{"compound": "CaCe2PdPt2Pb3", "space_group": "Amm2", "method": "DFT-r2SCAN", "Pd–Pb nearest-neighbor distance [Å]": 2.86, "Pt–Pb nearest-neighbor distance [Å]": 2.93, "Ce–Pt nearest-neighbor distance [Å]": 3.06, "Ca–Pt nearest-neighbor distance [Å]": 3.20}
{"compound": "Ca3HfZr2As6", "space_group": "C2/m", "method": "DFT-r2SCAN", "bulk modulus [GPa]": 77}
{"compound": "GaPSeS3", "space_group": "P1", "method": "DFT-r2SCAN", "K/G": 1.43, "longitudinal sound velocity [km/s]": 3.91, "shear sound velocity [km/s]": 2.35, "mean acoustic wave velocity [km/s]": 2.60, "θD [K]": 269, "glass limit of κ_lat [W/m-K]": 0.58}
{"compound": "YScZn2Sn2", "space_group": "P63/mmc", "method": "DFT-r2SCAN", "reflectance at a wavelength of 450 nm [%]": 48, "reflectance at a wavelength of 550 nm [%]": 52, "reflectance at a wavelength of 633 nm [%]": 56, "reflectance at a wavelength of 650 nm [%]": 56}
{"compound": "CsScSn2F8", "space_group": "P-1", "method": "r²SCAN shifted to the HSE06 gap", "long-wavelength refractive index": 1.66, "electronic contribution to the dielectric constant": 2.75, "refractive index at 589 nm": 1.70, "double refraction at long wavelengths": 0.175, "optical anisotropy Δn (589 nm)": 0.225, "Abbe coefficient": 21}
{"compound": "EuMnRhGe2", "space_group": "I-4m2", "method": "DFT-r2SCAN", "⟨V_Bader⟩(Eu) [Å3]": 18.8, "⟨V_Bader⟩(Mn) [Å3]": 13.1, "⟨V_Bader⟩(Rh) [Å3]": 20.4, "⟨V_Bader⟩(Ge) [Å3]": 19.9}
{"compound": "K2Tl2MnCl6", "space_group": "C2/m", "method": "DFT-HSE06", "calculated band gap [eV]": 4.4}
{"compound": "MgAgGa", "space_group": "P-62m", "method": "DFT-r2SCAN", "elastic stiffness constant C11 [GPa]": 141, "elastic stiffness constant C12 [GPa]": 49.8, "elastic stiffness constant C13 [GPa]": 47.7, "elastic stiffness constant C33 [GPa]": 96.7, "elastic stiffness constant C44 [GPa]": 25.1}
{"compound": "TlPbI2Br", "space_group": "Cmcm", "method": "r²SCAN+rVV10", "calculated direct band gap with SOC [eV]": 1.78}
{"compound": "Sc4CoRu", "space_group": "P4/mmm", "method": "DFT-r2SCAN", "net magnetic moment μ [Bohr magnetons per atom]": 0.2}
{"compound": "Na3RhTi2S6", "space_group": "C2/m", "method": "DFT-r2SCAN", "number of 4d electrons per rhodium atom in filled states": 7.8, "band center ε_4d − E_VBM of occupied Rh states [eV]": -3.58, "number of 3d electrons per titanium atom in filled states": 2.7, "band center ε_3d − E_VBM of occupied Ti states [eV]": -3.06, "number of 3p electrons per sulfur atom in filled states": 4.8, "band center ε_3p − E_VBM of occupied S states [eV]": -4.15}
{"compound": "Ti2MnCoPt2Al2", "space_group": "P-4m2", "method": "DFT-r2SCAN", "ΔEf [eV per atom]": -0.8}